Computed values

According to r2SCAN+rVV10, MgAl2GeAs4 (space group I-42m) has a calculated band gap of 1.43 eV.